transition-state theory on r2SCAN+rVV10 run on a-Na2Si2O5, reaction Si-O + H2O → Si-OH + H-O of one molecule with one Si-O bond, Si–O scission at a site chosen as representative, 1.56 Å bond, target Si bound to 4 O, leaving-group O shared by 1 Si and 3 Na at 112°, 113° and 144° to the cleaved bond (remark: not checked against measurements; a learned potential made the glass; other bonds change too; includes the molecule's move from another atom, where it may react more easily; the attacked bond doesn't fully break; no tunnelling or back reaction) finished: log10 of the pre-exponential factor in s⁻¹ at 25 °C, including the zero-point contribution = 14.1, log10 of the pre-exponential factor in s⁻¹ at 400 °C, including the zero-point contribution = 13.4, log10 of the pre-exponential factor in s⁻¹ at 900 °C, including the zero-point contribution = 13.2
r2SCAN+rVV10 run on OH-terminated amorphous HfO2 (6.7 OH nm⁻²), surface O atom (bonded to 2 Hf, and to Hf of the adsorbate; 0.9 Å below the adsorbate-free surface's top heavy atom) beside reacted HfCp(NMe2)3 (split into C9H17HfN2 (on O) and C2H7N (with H from the slab, with no bond to the surface)), coverage 0.84 × 10¹⁴ cm⁻² (remark: one small patch, and a learned potential made the glass; other products may be lower) finished: shortest O–Hf bond = 2.03 Å, max. O-Hf bond distance = 2.14 Å, O–Hf bond length to the adsorbate = 2.18 Å
harmonic transition-state theory on optB88-vdW//rev-vdW-DF2 run on elementary step SiHF3* → SiF3* + H* on Si-terminated MoSi2(10-11) (hexagonal phase) (remark: the same calculation in rev-vdW-DF2 missed its lab check on barriers; the saddle is mainly another motion than the bond's breaking) finished: log10 of the rate constant of the forward reaction in s⁻¹ at 200 °C = 6.5, log10 of the rate constant of the forward reaction in s⁻¹ at 300 °C = 7.4, log10 of the rate constant of the forward reaction in s⁻¹ at 400 °C = 8.0, common logarithm of the rate constant of the back reaction in s⁻¹ per site, at 300 °C and unit coverages = 2.7, reactive sticking coefficient at 300 °C (log10) = -5.3
r2SCAN+rVV10 run on B-doped rocksalt Ga0.75Sc0.25N with 2.08% of the cation sites substituted, unstressed, disorder represented by a single Ga35Sc12BN48 quasirandom cell (remark: this method missed its lab check) finished: energy relative to the wurtzite-type (B4) structure = 464.0 meV per formula unit
r2SCAN+rVV10 run on one Li atom on a substrate-free 1H-WSe2 single layer with an isolated Se vacancy in the upper atomic plane of Se, adsorbed from below finished: Bader charge of Li = 0.90 e, Hirshfeld spin moment of Li = 0.00 μ_B, total magnetic moment = 1 μ_B, minimum Li–Se separation = 2.46 Å
r2SCAN-D4//ωB97X-D3(BJ) run on gas-phase electron-impact dissociative ionization SiH3O + e⁻ → H⁺ + Si(O)H2 + 2e⁻, parent molecule: siloxy radical (remark: not checked against measurements) finished: thermochemical onset at 0 K = 14.99 eV
transition-state theory on rev-vdW-DF2//r2SCAN+rVV10 run on otherwise clean Si(001)-2×1, reaction Cl* + H* → HCl(g) (recombinative desorption) at neighbouring atoms of two dimers in one row (Ge-Cl and Ge-H), 2.36 nm² cell (remark: r2SCAN+rVV10 missed its lab check on barriers; a state with two lone dangling bonds may have a lower, spin-polarized form; the products lie above the transition state) finished: decadic logarithm of the kinetic constant for passing over the barrier, k in s⁻¹, at 400 °C = 5.7, decadic logarithm of the kinetic constant for passing over the barrier, k in s⁻¹, at 600 °C = 7.4, decadic logarithm of the kinetic constant for passing over the barrier, k in s⁻¹, at 800 °C = 8.4, decadic logarithm of the kinetic constant for passing over the barrier, k in s⁻¹, at 1000 °C = 9.2
ωB97M-V/SMD//B3LYP-D4 run on wet-etch step in which HCl in water breaks the In-Sb bond of the InSb cluster model In(OH)2(H2O)-SbH2, route starting with metal binding of the new group, in 1 M pre-associated etchant with 3 extra explicit solvent waters (remark: this method missed its lab check; the vibrations don't confirm a saddle; includes the metal's uptake of water; the metal may hold too few waters) finished: electronic energy of the indium–antimony bond cleavage transition state (TS3) referenced to the infinitely separated reactants = -45.9 kJ/mol
HSE06 on r2SCAN+rVV10 geometries run on unsupported (001) nanosheet comprising 6 cationic layers of orthorhombic Pca21-ZrO2, c as the polar axis, H⁺ adsorbed on the negative surface and O exchanged for N on the positive surface, 1 of each per cell of area 27 Å² (remark: not checked against measurements; sensitive to the arrangement of H; the k-mesh can miss a band edge) finished: electron affinity of the P+ face measured from the bulk EC = 3.45 eV, electron affinity from the bulk CBM at the negative polar surface = 1.95 eV
ωB97X-D3(BJ) run on gaseous Si(NMe2)3(OH), name: tris(dimethylamino)(hydroxy)silane finished: Si–N distance (center to ligand) = 1.713 Å, R_Si–O = 1.659 Å, minimum bond angle θ(N–Si–N) = 106 degrees, ∠(N–Si–N)_max = 114 degrees, smallest ∠(N–Si–O) = 103 degrees, largest ∠N–Si–O = 114 degrees
r2SCAN on HSE06 geometries run on 4H-SiC (P63mc), interstitial Ti, 4H polytype, charge 0, spin 1, about Cs symmetry, nucleus: C with 4 Si at 1.80 to 1.97 Å and 1 Ti at 2.14 Å, 2.14 Å from the atom with the most spin, mean of 2 alike (remark: the ground state is unsure; in a test radical the isotropic part was over 25% off the all-electron value) finished: A_iso(¹³C) = 2.85 MHz, b(¹³C) (where A∥ = a + 2b) = 2.42 MHz
RPBE on rescaled r2SCAN geometries run on molybdenum (Im-3m, cubic), freestanding 2.9 nm (110) film, number of atomic layers N = 13 finished: Fermi-level DOS per atom = 0.687 states/(eV atom)
r2SCAN run on interstitial H in amorphous In-Ga-Zn oxide (In:Ga:Zn = 3:1:2), mean over O sites bonded to 1 In + 2 Ga (remark: a learned potential made the glass; not checked against measurements) finished: energy relative to the mean O site, charge state +1 = 0.30 eV
optB88-vdW//r2SCAN+rVV10 run on SiOCH, modeled as methylated amorphous SiO2 with 2.8 Si-CH3 and 1.4 OH per nm², reaction O-H* + MoCl5 → O-MoCl4* + HCl at a full inhibitor layer of bis(dimethylamino)dimethylsilane (bound by SiMe2(NMe2)2 + H* → SiC4H12N* + C2H7N; 0.7 per nm²), surface cell area 1.45 nm² (remark: not checked against measurements; one patch of a glass that a learned potential made; the slab may have a lower form) finished: reaction energy from the separated reactants to the adsorbed products = 0.42 eV, energy of the separated products relative to the separated reactants = 0.75 eV
LAK on r2SCAN geometries run on amorphous phase of InGaZnO4 (270 K/ps quench), Zn atom (bonded to 3 O; to 4 O without the defect; 2.16 Å from the defect) at an O vacancy (charge 0; the missing O was bonded to 1 In, 1 Ga and 2 Zn; nearest metals Ga at 1.5 Å, In at 1.9 Å, Zn at 2.2 Å, Zn at 2.5 Å and In at 3.5 Å) (remark: such values missed their lab check; a learned potential made the glass) finished: ⁶⁷Zn quadrupolar coupling constant C_Q = 44.3 MHz
r2SCAN run on monoclinic P21/c HfO2 with 3.12% cation-site Mg doping and 1.56% of O sites vacant for charge compensation, in-plane lattice fixed to the polar phase's (001) plane at +2% biaxial strain, most stable orientation of this phase, one Hf31MgO63 special quasirandom structure (remark: not checked against measurements) finished: shortest lattice parameter of the pseudocubic cell = 5.128 Å, intermediate pseudocubic lattice parameter = 5.129 Å, longest pseudocubic lattice constant = 5.344 Å